Formula & Case & Method & Remark & Interatomic potential energy U(r) at r = 1 Å [eV] & Interatomic potential energy U(r) at r = 1.1 Å [eV] \\
\hline
an isolated pair of neutral Re and Tl atoms & lowest electronic state found, relative to the separate atoms & scalar-relativistic LDA & not checked against measurements & 340.8 & 216.0 \\